Computed values

When LaCuSiTeS3 (P-1) (no spin) is calculated with r2SCAN+rVV10, the enthalpy of formation is -1.05 eV/atom.
When KNbTe2 (R-3m) is calculated with r2SCAN, the shear modulus of elasticity is 19 GPa and the Young's modulus (Y) is 48 GPa.
We ran r2SCAN on ZrNbAl intermetallic (Pmmm, no. 47) and found that its enthalpy of formation is -0.35 eV/atom.
We ran r2SCAN+rVV10 on palladium indium antimonide (Pd₂InSb₃) (P2₁, no. 4) (spin-restricted) and found that its enthalpy of formation is -0.34 eV/atom.
We ran derived from evGW0 from r2SCAN and from G₀W₀@r2SCAN on Hf2N2Te (Cmc21) and found that its evGW0 correction to the G0W0 band gap is 0.13 eV.
We ran HSE06 on LiZn2InTe4 (I-4) and found that its net spin moment is 0.00 μB/atom.
When Sc3N2 (P-3m1) (no spin) is calculated with r2SCAN, the mean atomic volume is 14.1 Å³ per atom.
When Al₆N₄Te₃ (Cm, no. 8) (spin-restricted) is calculated with r2SCAN+rVV10, the mean atomic volume is 18.8 Å³ per atom.
When potassium strontium antimonide (KSrSb) (F4̄3m, no. 216) is calculated with r2SCAN, the density ρ is 3.22 g cm⁻³, the formation energy with respect to competing phases is 69 meV atom⁻¹ and the E_coh is 2.65 eV/atom.
We ran r2SCAN on the K₅Ag₆TbCu₂F₃₂ (110) surface (P2, no. 3) (remark: may be polar) and found that its surface formation energy is 0.34 J m-2.
When niobium manganese phosphide (Nb₃MnP₄) (Amm2, no. 38) is calculated with r2SCAN+rVV10, the enthalpy of formation is -0.90 eV/atom.
When molybdenum nitride (Mo₃N₄) (Pmma, no. 51) is calculated with r2SCAN, the density ρ is 7.48 g cm⁻³, the E_coh is 5.66 eV/atom and the total DOS at the Fermi energy is 0.051 per eV per atom.
We ran r2SCAN on Rb2SrTc2O5F2 (I4/mmm) and found that its net spin moment is 0.00 μB/atom.
When Sc2Pd3PtGa2 (P3m1) is calculated with r2SCAN, the shear modulus of elasticity is 36.8 GPa and the Young's modulus (Y) is 101 GPa.
When SrTiNb2N5 (Amm2) is calculated with r2SCAN, the density ρ is 5.51 g cm⁻³, the E_coh is 6.10 eV/atom and the total DOS at the Fermi energy is 0.289 per eV per atom.
When Ni2MoO5 (P1) is calculated with r2SCAN+U, the density ρ is 5.70 g cm⁻³ and the formation energy with respect to competing phases is 107 meV atom⁻¹.